Calculated properties

[HSE06 ΔSCF on r²SCAN geometries] amorphous gallium-zinc oxide (1:1 Ga:Zn), Zn atom (neighbours O at 1.87, 1.92, 2.02 and 2.08 Å; nearest metal Zn at 2.69 Å; 2.59 Å from the defect) at interstitial H (charge +1; as a hydroxyl; nearest metals Zn at 2.3 Å, Zn at 2.4 Å, Zn at 2.4 Å, Zn at 2.6 Å and Ga at 3.6 Å) (remark: not checked against measurements; a learned potential made the glass; without the cell's charged background, about 0.2 eV higher per unit of positive charge): Zn 2p core-level binding energy shift relative to the Zn average in the defect-free film = 0.02 eV
[r²SCAN+rVV10] biaxially strained GaAs(110) (+3.0% in plane, otherwise clean), reaction CH3* + H* → CH4(g) (recombinative desorption) at two bonded surface atoms (Ga-CH3 and As-H), periodic surface cell, 1.44 nm² (remark: this method missed its lab check on barriers; a higher saddle may lie on the way): reaction barrier = 1.58 eV, backward barrier from the adsorbed products = 1.85 eV
[HSE06 on r²SCAN geometries] amorphous oxide with a metal composition of In:Ga:Zn = 2:1:3, O atom (bonded to 1 In and 3 Zn; 2.63 Å from the defect) at an O vacancy holding two H (charge 0; as two H on metals; the missing O was bonded to 3 In and 1 Zn; nearest metals In at 2.0 Å, In at 2.1 Å, Zn at 2.5 Å, In at 2.6 Å and Zn at 3.2 Å) (remark: such values missed their lab check; a learned potential made the glass): oxygen-17 quadrupolar coupling C_Q = 2.21 MHz
[HSE06] zinc blende InP (F-43m, No. 216), Ga incorporated on the P sublattice (Ga_P), charge 0, spin 1, about C3v symmetry, nucleus: P with 4 In at 2.56 to 2.57 Å, 4.18 Å from the atom with the most spin, mean of 6 alike (remark: the ground state is unsure): ∫(ρ↑ − ρ↓) dV over the atom's Voronoi cell = 0.070 electrons, integrated s spin density inside the atomic PAW sphere = 0.004 electrons, net p-electron spin within the atom's projector augmented-wave sphere = 0.037 electrons, Nd↑ − Nd↓ in the atom's PAW sphere = 0.001 electrons
[HSE06] Si4O5N2 on a Si(001) substrate, Si dangling bond (backed by three Si, a model of the Pb1 centre) with added Br near the interface, 1.1 Å deep in Si, measured from interface 2 (remark: one site in one model; shallow levels aren't counted; a lower structure may be missing): single stable charge state over the full range of EF in the Si gap = 0.00 e
[PBE0-D3(BJ)//ωB97X-D3(BJ)] gaseous CoCp(CO)(CNMe), name: carbonyl(cyclopentadienyl)(methyl isocyanide)cobalt (remark: not checked against measurements; the double hybrid and the other functionals disagree): ionization energy (adiabatic) = 6.05 eV, electron affinity (adiabatic) = 0.28 eV
[PBEsol ΔSCF on r²SCAN+rVV10 geometries] α-cristobalite SiO2(101) with 4.9 single silanols per nm², N atom (in a molecule with no bond to the surface; bonded to 3 C; accepting an H bond from O; one of 2 alike) of intact adsorbed tetramethylethylenediamine, coverage 0.61 per nm² (remark: its lab check passed, but had no case like this): N 1s binding energy (referenced to the vacuum level of the adsorbate-free surface, calibrated to one measured line) = 405.96 eV
[PBEsol] single Mn adatom at a square-microfacet (A-type) step on the Ti(0001) surface (remark: the same calculation in r2SCAN+rVV10 missed its lab check on barriers; the adatom is metastable, as it's lower once it enters or rearranges the surface; it may sink or react before it hops; functionals disagree on its spin): hopping activation energy on the upper side of the step, on the terrace = 0.095 eV, step-down diffusion barrier via the hopping mechanism, relative to the upper-edge site = 0.215 eV, Ehrlich-Schwoebel (ES) barrier, hopping mechanism, as descent saddle minus terrace saddle = -0.113 eV, interlayer diffusion barrier by the exchange (push-out) mechanism, from the upper step edge = 0.215 eV, ΔEES for the exchange mechanism, ETS(descent) − ETS(terrace) = -0.113 eV
[binary-encounter-Bethe (BEB) theory on G0W0 levels//ωB97X-D3(BJ)] gaseous SnCl4(NHMe2), name: tetrachloro(dimethylamine)tin (remark: not checked against measurements): electron kinetic energy at the ionisation cross-section peak (E_peak) = 69 eV
[PBEsol on r²SCAN geometries] TaB2 (P6/mmm), Y migration by the vacancy mechanism, on Ta's site, paired with a vacancy of Ta (remark: not checked against measurements): solute–vacancy binding energy (positive = attractive) = 0.00 eV
[r²SCAN] cubic Y2O3 (Ia-3, No. 206), N–Ge defect pair (N_O–Ge_Y), charge -2, C1 symmetry, local vibrational mode: the only one, mainly a stretch of Ge-N: KE(defect N)/KE(mode) = 0.80, fraction of the mode's kinetic energy on a Ge atom 1.85 Å from the defect's N atom = 0.07, angle of the mode eigenvector to a ⟨110⟩ axis at the defect's nitrogen atom = 9 °
[LDA] Pca2₁ Hf0.5Zr0.5O2 with Mg on 6.25% and W on 6.25% of the cation sites, stress-free cell, one SQS of composition Hf14Zr14Mg2W2O64, uniform +P to -P reversal, polar ↔ spacer layers (remark: not checked against measurements; the band's highest image may be no saddle; another path to the same state is lower): switching barrier Eb = 113.5 meV per formula unit
[PBEsol + Kubo-Greenwood] Ir (Fm-3m), randomly placed Pd atoms on Ir sites, 2.9 per 100 lattice sites, atoms at rest, averaged over directions (remark: spin-orbit coupling, which is left out, would probably raise it): ρ_res = 4.0 μΩ·cm, ratio of residual resistivity ρ0 to defect content = 1.4 μΩ cm per % of sites
[ωB97X-D3(BJ)] reactant complex of the gas-phase ligand exchange Al(CH3CH(CH3)O)(CH3)2 + Ga(CH3)3 → Al(CH3)3 + Ga(CH3CH(CH3)O)(CH3)2, total electron spin 0: Ga–O distance (bond formed in the reaction) = 3.68 Å, MBO of the Ga–O bond that forms in the reaction = 0.00
[r²SCAN] Si2 Ta1 (P6_222, No. 180), vanadium incorporated on the Si sublattice (remark: not checked against measurements): solution energy of V relative to bulk V and bulk Si = 1.29 eV
[optB88-vdW//rev-vdW-DF2] reaction SiI* + H* → HI* + Si* on Si-terminated NiSi2(111) precovered with 15.6 Si per nm², cell cross-section 1.15 nm^2 (remark: the same calculation in rev-vdW-DF2 missed its lab check on clean surfaces' barriers; an adsorbed state may be short-lived; the surface itself rearranges; no saddle, and the path may rise further): proposed-path E_max relative to infinitely separated product adsorbates = 0.61 eV